amorphous SiO2 with 4.1 OH per nm², adsorbed product of the step O-H* + O-AlMe(OiPr)* → (O)2Al(OiPr)* + CH4 (earlier: AlMe2(OiPr) monomer binds at O-H and loses Me as CH4), coverage 0.69 per nm²; r2SCAN on r2SCAN+rVV10 geometries (remark: one small patch, and a learned potential made the glass; the surface is metastable, as it has a lower form; the product may have lower forms); shift of the vacuum level by the adsorbate (relative to the adsorbate-free surface) -0.47 eV